Simulation summary

crystal, space group, functional, result
YAgOSe, "P4/nmm, no. 129", DFT (r2SCAN), hole effective mass in the ab plane 0.55 m₀; hole effective mass along the c axis 1.5 m₀
MgAs2, "I4122, no. 98", DFT (r2SCAN), hole effective mass in the ab plane 0.74 m₀; hole effective mass along the c axis 0.22 m₀
C13H10CdFNO5, P-1, r2SCAN+rVV10, m*h (18° off [1−1−1]) 20 m₀
ordered SnSe0.75S0.25, "Pmn21, no. 31", r2SCAN+rVV10, hole effective mass along a 0.18 m₀; mh* (∥ b) 0.32 m₀; hole effective mass along the c axis 0.47 m₀
KBaCuBr4, "P21/m, no. 11", r2SCAN+rVV10, mh* (∥ b) 1.1 m₀; hole mass 5° off the bc-plane normal 21 m₀; valence-band hole effective mass at an angle of 5° to c 36 m₀
SrCeAg2Br8, "P-1, no. 2", r2SCAN+rVV10, effective mass of holes at 18° to the ab-plane normal 1.5 m₀; m*h (15° off [110]) 2.8 m₀; m*h (17° off [1−10]) 12 m₀
Al(OH)2Br·2H2O, "C2/c, no. 15", r2SCAN+rVV10, hole mass 6° off the bc-plane normal 12 m₀; mh* (∥ b) 14 m₀; valence-band hole effective mass at an angle of 6° to c 25 m₀
U2H2IBr3, P3m1, r2SCAN+rVV10, hole effective mass in the ab plane 22 m₀
Rb2CaCeO4, "P2/m, no. 10", DFT (r2SCAN), m*h (8° off [10−1]) 0.98 m₀; mh* (∥ b) 4.8 m₀; m*h (∥ [101]) 5.7 m₀
CsEuW2O8, "C2/c, no. 15", DFT (r2SCAN), effective mass of holes at 7° to the ab-plane normal 2.6 m₀; mh* (∥ b) 6.2 m₀; hole eff. mass (7° from a) 9.2 m₀
CaHf(PO4)2, "C2/m, no. 12", DFT (r2SCAN), mh* (∥ b) 1.8 m₀; valence-band hole effective mass at an angle of 20° to c 9.9 m₀
NiAsO2, "P1, no. 1", r2SCAN+U, hole eff. mass (7° from a) 1.4 m₀; valence-band hole effective mass at an angle of 8° to c 4.4 m₀; effective mass of holes at 7° to the ac-plane normal 36 m₀
(NH4)3P3O6N3H3·H2O, "P21, no. 4", r2SCAN+rVV10, mh* (∥ b) 7.0 m₀; hole effective mass along the c axis 12 m₀
KLiWS4, "P21/m, no. 11", r2SCAN+rVV10, mh* (∥ b) 0.60 m₀; hole mass 20° off the bc-plane normal 2.7 m₀; valence-band hole effective mass at an angle of 20° to c 9.2 m₀
UZr2S6, "P-31m, no. 162", r2SCAN+rVV10, hole effective mass in the ab plane 0.65 m₀; hole effective mass along the c axis 38 m₀
CoTi4(PO4)6, "R-3, no. 148", r2SCAN+U, hole effective mass in the ab plane 1.5 m₀; hole effective mass along the c axis 18 m₀
NaLa2InSe4, "P2/m, no. 10", r2SCAN+rVV10, effective mass of holes at 18° to the ab-plane normal 0.26 m₀; mh* (∥ b) 0.34 m₀; hole eff. mass (18° from a) 0.45 m₀
manganese tetrafluoride, "P42/mnm, no. 136", r2SCAN+U+rVV10, hole effective mass in the ab plane 30 m₀
C9H13Ga, P-1, r2SCAN+rVV10, hole eff. mass (9° from a) 3.5 m₀; effective mass of holes at 20° to the ac-plane normal 5.8 m₀; effective mass of holes at 5° to the ab-plane normal 26 m₀
AgSnTeO6, "C2/c, no. 15", DFT (r2SCAN), m*h (∥ [10−1]) 1.3 m₀; mh* (∥ b) 1.6 m₀; hole mass 28° off the bc-plane normal 2.0 m₀
TbBrCl2, "C2/m, no. 12", r2SCAN+rVV10, m*h (4° off [101]) 0.70 m₀; mh* (∥ b) 2.7 m₀; m*h (∥ [10−1]) 5.2 m₀
Sr3Sc2IrO9, "P-3m1, no. 164", DFT (r2SCAN), hole effective mass in the ab plane 2.5 m₀; hole effective mass along the c axis 5.4 m₀
LaEuCuO4, "I4mm, no. 107", DFT (r2SCAN), hole effective mass in the ab plane 0.88 m₀
C2H7MnO8P, "P21/c, no. 14", r2SCAN+U+rVV10, m*h (∥ [101]) 7.7 m₀
Pb3Ga10GeO20, C2/m, DFT (r2SCAN), hole eff. mass (9° from a) 2.0 m₀; effective mass of holes at 9° to the ab-plane normal 9.4 m₀; mh* (∥ b) 18 m₀
PdSe2O5, "C2/c, no. 15", r2SCAN+rVV10, hole effective mass along the c axis 0.92 m₀; mh* (∥ b) 10 m₀
C3H8NaO6P, P21/c, r2SCAN+rVV10, hole eff. mass (19° from a) 3.6 m₀; effective mass of holes at 19° to the ab-plane normal 5.2 m₀; mh* (∥ b) 9.3 m₀
C6H12O2, "P-1, no. 2", r2SCAN+rVV10, effective hole mass along a direction 16 degrees from the crystallographic b axis 17 m₀; hole eff. mass (8° from a) 37 m₀
Ni9O10, "P-1, no. 2", r2SCAN+U, valence-band hole effective mass at an angle of 14° to c 1.0 m₀; effective hole mass along a direction 24 degrees from the crystallographic b axis 3.3 m₀; hole mass 24° off the bc-plane normal 7.0 m₀
AcCrAsO6, "C2, no. 5", r2SCAN+U, m*h (14° off [10−1]) 3.9 m₀; mh* (∥ b) 4.1 m₀; m*h (17° off [101]) 16 m₀
Cs2LuScS4, P-3m1, r2SCAN+rVV10, hole effective mass in the ab plane 0.71 m₀; hole effective mass along the c axis 18 m₀
CsTl2F3, "Pmc21, no. 26", r2SCAN+rVV10, hole effective mass along the c axis 0.61 m₀; hole effective mass along a 2.1 m₀; mh* (∥ b) 6.8 m₀